Computed values

Zr8Re in C2/m / Eliashberg theory (on r2SCAN's linear response, with PBEsol's spin-orbit correction) / superconducting coherence length in the clean limit 56 nm / λ⟨ω²⟩ (r2SCAN, with any SOC correction) 161 meV² / ω_log (r2SCAN, with any SOC correction) 13.1 meV